Computed values

At the r2SCAN ΔSCF on r2SCAN+rVV10 geometries level, an O atom (in C5H2F6O2; bonded to H and C; accepting an H bond from O, donating an H bond to O) of reacted hexafluoroacetylacetone (enol) (turned into C5H3F6O3 (with OH from the slab, on Ge)) on OH- and H-passivated Ge(100)-2×1 (one of each per dimer, OH lining one side of the row and H the other) (areal coverage of 0.78 per square nanometer) (remark: its lab check passed, but had no case like this; other products may be lower) shows an EB(O 1s) (adsorbate-free surface E_vac = 0, calibrated to one experimental line) of 538.32 eV.

At the r2SCAN+rVV10 with PBEsol's Born charges and ε∞ level, perovskite-type SrTiO3 in which sodium replaces 2 of the strontium atoms and niobium replaces 2 of the titanium atoms in 8 formula units (one special quasirandom structure, stress-free geometry, space group P1, pseudocubic a ≤ b ≤ c, mechanically clamped single domain at 0 K) (remark: this method missed its lab check; a very soft mode makes the permittivity uncertain along one axis; functionals give different space groups; the cell is polar, so this may be a frozen ferroelectric's response; its force constants are noisier than usual; omits the quantum motion that keeps real SrTiO3 non-polar) shows a minimum eigenvalue of the total (electronic + ionic) dielectric tensor of 67.9, an intermediate principal value of the static permittivity tensor of 107 and a max. principal static k-value of 240.

According to GGA-PBEsol, the band of the Si-O stretch of OH bonded to Hf and Si (one mode per cell) at the reacting site before the step O-HfCl3* + O → O-HfOCl2* + Cl (earlier: HfCl4 binds at O-H and loses Cl as HCl) on α-cristobalite SiO2(101) with 4.9 single silanols per nm² (1.6 nm² cell) (remark: such values missed their lab check in r2SCAN+rVV10; less sure, as it couples to atoms that were held) has a vibrational frequency in the harmonic approximation of 807 cm⁻¹.

At the r2SCAN+rVV10//rev-vdW-DF2 level, the reaction Al(N(CH3)2)Br2* → AlBr2* + N(CH3)2* on Al-terminated D023-ZrAl3(110) (remark: this method puts whole depositions too far uphill) shows a reaction energy with each species adsorbed separately of 0.03 eV.

At the r²SCAN level, an O atom (bonded to 3 Ga; 2.82 Å from the defect) at an O vacancy with one H 2.4 Å away (charge -1; as H on metal; the missing O was bonded to 3 Ga; the metals nearest to the vacant site are Ga at 1.5 Å, Ga at 1.7 Å, Ga at 2.1 Å, Ga at 3.1 Å and Zn at 3.4 Å) in amorphous Ga-Zn-O with Ga:Zn = 5:1 (remark: such values missed their lab check; a learned potential made the glass; metals trap two of the electrons) shows a ¹⁷O QCC (C_Q) of 5.22 MHz and an EFG tensor asymmetry of 0.63.

At the HSE06 on r2SCAN geometries level, c-SrTiO3:Ta (Pm-3m) with Ta_Ti on 12.5% of Ti sites, 2.1×10²¹ cm⁻³ (neutral dopants in a periodic supercell, undoped r2SCAN lattice parameters, without SOC) (remark: not checked against measurements; forms that distort the whole host were lower) shows a Fermi level position above the conduction band edge of the undoped host in the rigid-band approximation (RBA) at the same electron count of 0.242 eV and a density of states at the Fermi energy for a rigid-band model of the pristine host with equal electron density of 1.5e+22 per eV per cm³.

At the ωB97M-V/SMD//B3LYP-D4 with 12 explicit outer waters level, aqueous-phase [Bi(HSO4)(H2O)7]2+ (dodecahedral, singlet, ligand bound by 1 sulfuryl O, protonated at sulfuryl O; ligand, in any protonation state: sulfate) shows a total IAO charge on the outer water molecules of 0.68 e.

According to r2SCAN+rVV10, a surface Zn atom (bonded to 2 O and 2 F, and to O of the adsorbate; 2.6 Å below the adsorbate-free surface's top heavy atom) beside reacted hexafluoroacetylacetone (enol) (split into C5HF6O2 (on Zn) and H (on O)) on fluorinated wurtzite ZnO(10-10), with 11.9 F per nm² (coverage 0.75 per nm²) (remark: the surface is metastable, as it has a lower form; other products may be lower) has a shortest Zn-O bond distance of 1.95 Å, a longest Zn–O bond length of 2.00 Å, a shortest Zn-F bond distance of 1.97 Å, a longest Zn–F bond length of 2.00 Å and a surface–adsorbate Zn–O bond length of 2.19 Å.